First-principles data

low-density non-crystalline InGaZnO₄ (mass density 4.75 g/cm³), O atom (neighbours Ga at 1.82 Å (which has 4 O), Ga at 1.85 Å (4 O), In at 2.15 Å (5 O); 3.75 Å from the defect) at an O vacancy (charge +2; the missing O was bonded to 1 In, 1 Ga and 2 Zn; nearest metals Zn at 1.9 Å, Ga at 2.2 Å, In at 2.6 Å, Zn at 2.7 Å and Zn at 3.0 Å) | HSE06 on r2SCAN geometries (remark: such values missed their lab check; a learned potential made the glass; includes a lasting rearrangement of the glass; the sign means little, as η is near 1) | ¹⁷O NMR quadrupolar coupling parameter C_Q 4.77 MHz | quadrupole asymmetry parameter η 0.88
amorphous 3:1:2 indium-gallium-zinc oxide, O atom (neighbours Zn at 1.97 Å (which has 4 O), In at 2.09 Å (6 O), In at 2.22 Å (4 O), In at 2.33 Å (6 O); 3.73 Å from the defect) at an O vacancy holding one H (charge -1; as H on metal; the missing O was bonded to 3 In and 1 Ga; nearest metals In at 2.0 Å, Ga at 2.1 Å, In at 2.2 Å, In at 2.2 Å and Zn at 3.3 Å) | r2SCAN (remark: such values missed their lab check; a learned potential made the glass; it may ionize in a larger cell; metals trap two of the electrons, and in HSE06 such forms are almost never as stable as charge +1) | ¹⁷O NMR quadrupolar coupling parameter C_Q 2.77 MHz | quadrupole asymmetry parameter η 0.56
amorphous 2:3:1 indium-gallium-zinc oxide, O atom (bonded to 3 In; 2.80 Å from the defect) at interstitial H (charge -1; as H on metal; nearest metals Ga at 1.6 Å, In at 2.0 Å, Zn at 3.0 Å, Ga at 3.1 Å and In at 3.5 Å) | LAK on r2SCAN geometries (remark: such values missed their lab check; a learned potential made the glass; usually not the lowest form at this charge; includes a lasting rearrangement of the glass) | ¹⁷O NMR quadrupolar coupling parameter C_Q 4.09 MHz
amorphous 1:4:1 indium-gallium-zinc oxide, O atom (bonded to 1 In and 2 Ga at 1.80 to 2.16 Å), defect-free quenched configuration #8 | HSE06 on r2SCAN geometries (remark: such values missed their lab check; a learned potential made the glass) | ¹⁷O NMR quadrupolar coupling parameter C_Q 5.68 MHz
amorphous 1:3:2 indium-gallium-zinc oxide, O atom (bonded to 3 Ga; 1.78 Å from the defect) at an O vacancy (charge +2; the missing O was bonded to 3 Ga; nearest metals Ga at 1.9 Å, Ga at 2.1 Å, Ga at 2.4 Å, Ga at 3.3 Å and Ga at 3.3 Å) | HSE06 on r2SCAN geometries (remark: such values missed their lab check; a learned potential made the glass; includes a lasting rearrangement of the glass) | ¹⁷O NMR quadrupolar coupling parameter C_Q 6.17 MHz
amorphous 2:1:1 indium-gallium-zinc oxide, O atom (bonded to 1 Ga and 3 Zn; 2.97 Å from the defect) at an O vacancy (charge +2; the missing O was bonded to 1 In, 2 Ga and 1 Zn; nearest metals In at 1.9 Å, Ga at 2.2 Å, Zn at 2.2 Å, Ga at 2.3 Å and Zn at 2.9 Å) | r2SCAN (remark: such values missed their lab check; a learned potential made the glass) | ¹⁷O NMR quadrupolar coupling parameter C_Q -1.98 MHz | quadrupole asymmetry parameter η 0.79
amorphous 3:1:1 indium-gallium-zinc oxide, O atom (bonded to 2 In, 1 Ga and 1 Zn; 2.82 Å from the defect) at interstitial H (charge -1; as a hydroxyl; nearest metals Zn at 2.3 Å, In at 2.4 Å, In at 2.5 Å, In at 3.0 Å and In at 3.2 Å) | HSE06 on r2SCAN geometries (remark: such values missed their lab check; a learned potential made the glass; it may ionize in a larger cell; metals trap two of the electrons, and in HSE06 such forms are almost never as stable as charge +1) | ¹⁷O NMR quadrupolar coupling parameter C_Q -3.53 MHz
amorphous 1:2:1 indium-gallium-zinc oxide, O atom (neighbours Ga at 1.85 Å (which has 4 O), Ga at 1.95 Å (4 O), Ga at 1.97 Å (4 O); 2.09 Å from the defect) at an O vacancy (charge +2; the missing O was bonded to 2 Ga and 1 Zn; nearest metals Ga at 1.9 Å, Zn at 2.3 Å, Ga at 2.6 Å, Zn at 3.2 Å and Zn at 3.2 Å) | r2SCAN (remark: such values missed their lab check; a learned potential made the glass) | ¹⁷O NMR quadrupolar coupling parameter C_Q 6.32 MHz | quadrupole asymmetry parameter η 0.08
amorphous 5:1:6 indium-gallium-zinc oxide, O atom (bonded to 3 In and 1 Zn; 3.25 Å from the defect) at an O vacancy holding two H (charge +2; as one H on metal and a hydroxyl; the missing O was bonded to 1 In and 2 Zn; nearest metals Zn at 1.9 Å, Zn at 2.0 Å, In at 2.2 Å, Zn at 2.7 Å and Zn at 3.1 Å) | r2SCAN (remark: such values missed their lab check; a learned potential made the glass) | ¹⁷O NMR quadrupolar coupling parameter C_Q 3.08 MHz | quadrupole asymmetry parameter η 0.36
amorphous Ga-Zn oxide (Ga:Zn = 2:1), O atom (bonded to 2 Ga and 1 Zn; 2.95 Å from the defect) at an O vacancy (charge 0; the missing O was bonded to 2 Ga and 1 Zn; nearest metals Ga at 1.5 Å, Ga at 1.7 Å, Zn at 2.6 Å, Zn at 3.2 Å and Ga at 3.6 Å) | LAK on r2SCAN geometries (remark: such values missed their lab check; a learned potential made the glass) | ¹⁷O NMR quadrupolar coupling parameter C_Q 5.61 MHz
amorphous Ga-Zn mixed oxide with a molar Ga-to-Zn ratio of 1:1, O atom (bonded to 1 Ga and 3 Zn; 3.71 Å from the defect) at an O vacancy holding two H (charge 0; as two H on metals; the missing O was bonded to 2 Ga and 1 Zn; nearest metals Ga at 1.7 Å, Ga at 2.0 Å, Zn at 2.4 Å, Zn at 3.0 Å and Zn at 3.3 Å) | r2SCAN (remark: such values missed their lab check; a learned potential made the glass) | ¹⁷O NMR quadrupolar coupling parameter C_Q -3.11 MHz | quadrupole asymmetry parameter η 0.23
amorphous 1:1:4 indium-gallium-zinc oxide, O atom (bonded to 1 Ga and 3 Zn at 1.85 to 2.08 Å), defect-free quenched configuration #6 | r2SCAN (remark: such values missed their lab check; a learned potential made the glass) | ¹⁷O NMR quadrupolar coupling parameter C_Q 2.90 MHz | quadrupole asymmetry parameter η 0.35
amorphous In-Ga oxide (In:Ga = 1:2), O atom (bonded to 1 In and 2 Ga; 2.92 Å from the defect) at an O vacancy (charge 0; the missing O was bonded to 1 In and 2 Ga; nearest metals Ga at 1.6 Å, In at 1.7 Å, Ga at 1.9 Å, Ga at 3.0 Å and Ga at 3.4 Å) | LAK on r2SCAN geometries (remark: such values missed their lab check; a learned potential made the glass) | ¹⁷O NMR quadrupolar coupling parameter C_Q 5.05 MHz
amorphous 5:1:3 indium-gallium-zinc oxide, O atom (bonded to 2 In and 2 Zn; 2.39 Å from the defect) at interstitial H (charge -1; as a hydroxyl; nearest metals In at 2.5 Å, In at 2.5 Å, Zn at 2.5 Å, In at 2.6 Å and In at 2.7 Å) | LAK on r2SCAN geometries (remark: such values missed their lab check; a learned potential made the glass; it may ionize in a larger cell; metals trap two of the electrons, and in HSE06 such forms are almost never as stable as charge +1; includes a lasting rearrangement of the glass) | ¹⁷O NMR quadrupolar coupling parameter C_Q -2.57 MHz
amorphous-phase Ga₂O₃, O atom (bonded to 3 Ga; 3.88 Å from the defect) at an O vacancy (charge 0; the missing O was bonded to 4 Ga; nearest metals Ga at 1.2 Å, Ga at 1.7 Å, Ga at 2.2 Å, Ga at 2.5 Å and Ga at 3.5 Å) | HSE06 on r2SCAN geometries (remark: such values missed their lab check; a learned potential made the glass) | ¹⁷O NMR quadrupolar coupling parameter C_Q 4.39 MHz
amorphous In-Zn oxide (In:Zn = 1:3), O atom (bonded to 1 In and 3 Zn; 3.26 Å from the defect) at an O vacancy holding one H (charge +1; as H on metal; the missing O was bonded to 4 Zn; nearest metals Zn at 1.9 Å, Zn at 2.0 Å, Zn at 2.0 Å, Zn at 3.0 Å and Zn at 3.5 Å) | HSE06 on r2SCAN geometries (remark: such values missed their lab check; a learned potential made the glass) | ¹⁷O NMR quadrupolar coupling parameter C_Q 3.09 MHz
amorphous In-Zn mixed oxide with a molar In-to-Zn ratio of 2:1, O atom (bonded to 4 In; 3.09 Å from the defect) at interstitial H (charge +1; as a hydroxyl; nearest metals In at 2.6 Å, In at 2.6 Å, In at 2.7 Å, Zn at 2.8 Å and Zn at 2.9 Å) | LAK on r2SCAN geometries (remark: such values missed their lab check; a learned potential made the glass) | ¹⁷O NMR quadrupolar coupling parameter C_Q 2.56 MHz
amorphous Ga-Zn mixed oxide with a molar Ga-to-Zn ratio of 1:2, O atom (bonded to 4 Zn; 2.70 Å from the defect) at an O vacancy holding one H (charge -1; as H on metal; the missing O was bonded to 1 Ga and 3 Zn; nearest metals Ga at 1.8 Å, Zn at 2.1 Å, Zn at 2.2 Å, Zn at 2.8 Å and Zn at 3.2 Å) | r2SCAN (remark: such values missed their lab check; a learned potential made the glass; metals trap two of the electrons, and in HSE06 such forms are almost never as stable as charge +1) | ¹⁷O NMR quadrupolar coupling parameter C_Q -2.62 MHz | quadrupole asymmetry parameter η 0.69
amorphous In-Ga mixed oxide with a molar In-to-Ga ratio of 1:5, O atom (bonded to 1 In and 2 Ga; 2.70 Å from the defect) at an O vacancy (charge +2; the missing O was bonded to 3 Ga; nearest metals Ga at 2.2 Å, Ga at 2.3 Å, Ga at 2.3 Å, Ga at 3.4 Å and In at 3.4 Å) | r2SCAN (remark: such values missed their lab check; a learned potential made the glass) | ¹⁷O NMR quadrupolar coupling parameter C_Q 6.03 MHz | quadrupole asymmetry parameter η 0.53
amorphous In-Ga mixed oxide with a molar In-to-Ga ratio of 1:1, O atom (bonded to 3 Ga; 3.14 Å from the defect) at an O vacancy holding two H (charge 0; as two H on metals; the missing O was bonded to 3 Ga; nearest metals Ga at 1.6 Å, Ga at 2.1 Å, Ga at 2.4 Å, In at 3.3 Å and Ga at 3.4 Å) | HSE06 on r2SCAN geometries (remark: such values missed their lab check; a learned potential made the glass; includes a lasting rearrangement of the glass) | ¹⁷O NMR quadrupolar coupling parameter C_Q 5.35 MHz
amorphous In-Ga oxide (In:Ga = 2:1), O atom (neighbours Ga at 2.07 Å (which has 6 O), In at 2.11 Å (6 O), In at 2.14 Å (6 O), In at 2.42 Å (7 O); 3.67 Å from the defect) at an O vacancy (charge +2; the missing O was bonded to 2 In and 2 Ga; nearest metals In at 1.8 Å, Ga at 2.1 Å, In at 2.2 Å, Ga at 2.6 Å and Ga at 3.4 Å) | r2SCAN (remark: such values missed their lab check; a learned potential made the glass; includes a lasting rearrangement of the glass) | ¹⁷O NMR quadrupolar coupling parameter C_Q -1.87 MHz | quadrupole asymmetry parameter η 0.72
amorphous 1:3:6 indium-gallium-zinc oxide, O atom (bonded to 2 Ga and 2 Zn; to 1 Ga and 2 Zn without the defect; 2.69 Å from the defect) at an O vacancy (charge +2; the missing O was bonded to 1 Ga and 3 Zn; nearest metals Zn at 2.0 Å, Zn at 2.0 Å, Ga at 2.2 Å, Zn at 2.8 Å and Ga at 3.0 Å) | HSE06 on r2SCAN geometries (remark: such values missed their lab check; a learned potential made the glass; includes a lasting rearrangement of the glass) | ¹⁷O NMR quadrupolar coupling parameter C_Q 2.46 MHz
amorphous 3:2:1 indium-gallium-zinc oxide, O atom (bonded to 2 In and 1 Ga; 3.79 Å from the defect) at an O vacancy holding one H (charge -1; as H on metal; the missing O was bonded to 2 In, 1 Ga and 1 Zn; nearest metals Ga at 1.9 Å, Zn at 2.1 Å, In at 2.2 Å, In at 2.4 Å and In at 3.6 Å) | HSE06 on r2SCAN geometries (remark: such values missed their lab check; a learned potential made the glass; it may ionize in a larger cell; metals trap two of the electrons, and in HSE06 such forms are almost never as stable as charge +1) | ¹⁷O NMR quadrupolar coupling parameter C_Q 4.55 MHz
amorphous Ga-Zn mixed oxide with a molar Ga-to-Zn ratio of 5:1, O atom (bonded to 2 Ga and 1 Zn; 3.39 Å from the defect) at interstitial H (charge -1; as H on metal; nearest metals Ga at 1.6 Å, Zn at 1.9 Å, Ga at 3.0 Å, Ga at 3.2 Å and Ga at 3.2 Å) | LAK on r2SCAN geometries (remark: such values missed their lab check; a learned potential made the glass; usually not the lowest form at this charge) | ¹⁷O NMR quadrupolar coupling parameter C_Q 5.48 MHz